{"formula": "Mn3Al5", "sg": "#139", "xc": "r2SCAN", "photon-energy span of the hyperbolic band [eV]": 0.00, "C*": 3, "CIELAB lightness": 80.1, "CIELAB a*": -1, "b* (yellowness/blueness)": 3, "smallest eigenvalue of the plasma frequency tensor [eV]": 3.47}
{"formula": "beta-Ta2H", "sg": "#21", "xc": "r2SCAN", "photon-energy span of the hyperbolic band [eV]": 0.00, "C*": 1, "CIELAB lightness": 75.7, "CIELAB a*": -1, "b* (yellowness/blueness)": 1, "smallest eigenvalue of the plasma frequency tensor [eV]": 5.79}
{"formula": "Nb2RuB2", "sg": "#128", "xc": "r2SCAN", "photon-energy span of the hyperbolic band [eV]": 0.00, "C*": 2, "CIELAB lightness": 77, "CIELAB a*": 2, "b* (yellowness/blueness)": 1, "smallest eigenvalue of the plasma frequency tensor [eV]": 3.07}
{"formula": "NbWB", "sg": "#63", "xc": "r2SCAN", "photon-energy span of the hyperbolic band [eV]": 0.00, "C*": 5, "CIELAB lightness": 78.2, "CIELAB a*": -1, "b* (yellowness/blueness)": 5, "smallest eigenvalue of the plasma frequency tensor [eV]": 4.40}
{"formula": "Sc5Si6", "sg": "#65", "xc": "r2SCAN", "photon-energy span of the hyperbolic band [eV]": 0.00, "C*": 5, "CIELAB lightness": 76, "CIELAB a*": 1, "b* (yellowness/blueness)": 5, "smallest eigenvalue of the plasma frequency tensor [eV]": 2.26}
{"formula": "PdTe5", "sg": "P2/m", "xc": "r2SCAN", "photon-energy span of the hyperbolic band [eV]": 0.22, "C*": 2, "CIELAB lightness": 90, "CIELAB a*": 1, "b* (yellowness/blueness)": 1, "smallest eigenvalue of the plasma frequency tensor [eV]": 2.24}
{"formula": "Y2ScTe4", "sg": "C2/m", "xc": "r2SCAN", "photon-energy span of the hyperbolic band [eV]": 0.00, "C*": 7, "CIELAB lightness": 61.8, "CIELAB a*": -4, "b* (yellowness/blueness)": -6, "solar absorptance of a flat surface [%]": 70}
{"formula": "ScReSi", "sg": "Pnma", "xc": "r2SCAN", "photon-energy span of the hyperbolic band [eV]": 0.00, "C*": 1, "CIELAB lightness": 75, "CIELAB a*": -1, "b* (yellowness/blueness)": -1, "smallest eigenvalue of the plasma frequency tensor [eV]": 2.42}
{"formula": "Sb2Se", "sg": "#164", "xc": "r2SCAN+D4", "photon-energy span of the hyperbolic band [eV]": 0.00, "C*": 2, "CIELAB lightness": 82, "CIELAB a*": -1, "b* (yellowness/blueness)": -2, "solar absorptance of a flat surface [%]": 44}
{"formula": "La3Ge7", "sg": "#65", "xc": "r2SCAN", "photon-energy span of the hyperbolic band [eV]": 0.00, "C*": 5, "CIELAB lightness": 80, "CIELAB a*": 4, "b* (yellowness/blueness)": 3, "smallest eigenvalue of the plasma frequency tensor [eV]": 2.27}
{"formula": "Mn3Co4Si", "sg": "#166", "xc": "r2SCAN", "photon-energy span of the hyperbolic band [eV]": 0.00, "C*": 8, "CIELAB lightness": 75, "CIELAB a*": -4, "b* (yellowness/blueness)": -7, "smallest eigenvalue of the plasma frequency tensor [eV]": 2.45}
{"formula": "TaW", "sg": "#65", "xc": "r2SCAN", "photon-energy span of the hyperbolic band [eV]": 0.00, "C*": 3, "CIELAB lightness": 79, "CIELAB a*": 1, "b* (yellowness/blueness)": 3, "smallest eigenvalue of the plasma frequency tensor [eV]": 7.70}
{"formula": "Nb5Rh", "sg": "C2/m", "xc": "r2SCAN", "photon-energy span of the hyperbolic band [eV]": 0.00, "C*": 5, "CIELAB lightness": 85, "CIELAB a*": 0.00, "b* (yellowness/blueness)": 5, "smallest eigenvalue of the plasma frequency tensor [eV]": 4.68}
{"formula": "Ba2PdGa", "sg": "#160", "xc": "r2SCAN", "photon-energy span of the hyperbolic band [eV]": 0.00, "C*": 24, "CIELAB lightness": 82, "CIELAB a*": -6, "b* (yellowness/blueness)": 23, "smallest eigenvalue of the plasma frequency tensor [eV]": 2.65}
{"formula": "Ti4CN", "sg": "#14", "xc": "r2SCAN+rVV10", "photon-energy span of the hyperbolic band [eV]": 0.00, "C*": 1, "CIELAB lightness": 73, "CIELAB a*": 0.00, "b* (yellowness/blueness)": 0.0, "smallest eigenvalue of the plasma frequency tensor [eV]": 3.33}
{"formula": "Ta8Ir", "sg": "#139", "xc": "r2SCAN+rVV10", "photon-energy span of the hyperbolic band [eV]": 0.00, "C*": 5, "CIELAB lightness": 81, "CIELAB a*": 1, "b* (yellowness/blueness)": 5, "smallest eigenvalue of the plasma frequency tensor [eV]": 4.48}
{"formula": "NbReSi", "sg": "#46", "xc": "r2SCAN", "photon-energy span of the hyperbolic band [eV]": 0.00, "C*": 3, "CIELAB lightness": 80, "CIELAB a*": -2, "b* (yellowness/blueness)": 2, "smallest eigenvalue of the plasma frequency tensor [eV]": 1.56}
{"formula": "Sc3AsTe", "sg": "P21/m", "xc": "r2SCAN+rVV10", "photon-energy span of the hyperbolic band [eV]": 0.00, "C*": 7, "CIELAB lightness": 65, "CIELAB a*": 5, "b* (yellowness/blueness)": 5, "smallest eigenvalue of the plasma frequency tensor [eV]": 1.62}
{"formula": "tetragonal Nb3Si", "xc": "r2SCAN", "photon-energy span of the hyperbolic band [eV]": 0.00, "C*": 2, "CIELAB lightness": 80, "CIELAB a*": 1, "b* (yellowness/blueness)": 2, "smallest eigenvalue of the plasma frequency tensor [eV]": 1.96}
{"formula": "Sc5Pd4Si6", "sg": "#71", "xc": "r2SCAN+rVV10", "photon-energy span of the hyperbolic band [eV]": 0.00, "C*": 1, "CIELAB lightness": 76, "CIELAB a*": -1, "b* (yellowness/blueness)": 1, "smallest eigenvalue of the plasma frequency tensor [eV]": 1.56}
{"formula": "ScMg2Sn", "sg": "#139", "xc": "r2SCAN+rVV10", "photon-energy span of the hyperbolic band [eV]": 0.00, "C*": 3, "CIELAB lightness": 76.3, "CIELAB a*": 3, "b* (yellowness/blueness)": -1, "smallest eigenvalue of the plasma frequency tensor [eV]": 4.87}
{"formula": "Ta4MoFe", "sg": "#123", "xc": "r2SCAN", "photon-energy span of the hyperbolic band [eV]": 0.00, "C*": 3, "CIELAB lightness": 80, "CIELAB a*": 2, "b* (yellowness/blueness)": 2, "smallest eigenvalue of the plasma frequency tensor [eV]": 2.87}
{"formula": "La4Cu5Sb8", "sg": "P4mm", "xc": "r2SCAN", "photon-energy span of the hyperbolic band [eV]": 0.66, "C*": 1, "CIELAB lightness": 76, "CIELAB a*": 1, "b* (yellowness/blueness)": -1, "smallest eigenvalue of the plasma frequency tensor [eV]": 0.53}
{"formula": "Co5Si2B", "sg": "I4/mcm", "xc": "r2SCAN", "photon-energy span of the hyperbolic band [eV]": 0.00, "C*": 1, "CIELAB lightness": 75, "CIELAB a*": 1, "b* (yellowness/blueness)": 1, "smallest eigenvalue of the plasma frequency tensor [eV]": 2.07}